Formula  Symmetry  Theory  Mean atomic volume [Å³/atom]
Sc3ZrN4  Cmmm  DFT-r2SCAN  11.5